VNiP2S6 [C2] / r2SCANh / magnetic moment: 0.10 μB/atom
ZrIn3N4 [Pm-3m] / DFT-LDA / V/N: 12.4 A^3/atom